Calculated properties

| Crystal | Space group | Functional | Result |
|---|---|---|---|
| C12H18IN | P21 | r2SCAN+rVV10 | nitrogen electric field gradient (V_zz) -0.53 ×10²¹ V/m²; η of the EFG at N 0.83; modulus of the nitrogen nuclear quadrupole coupling e²Qq/h 0.261 MHz; highest ν_NQR(N) 0.250 MHz; iodine electric field gradient (V_zz) 2.59 ×10²¹ V/m²; η of the EFG at I 0.36 |
| Zr2FeCo3 | R-3m | DFT (r2SCAN) | average Bader charge of Zr 1.39 e; average Bader charge of Fe -0.41 e; average Bader charge of Co -0.79 e |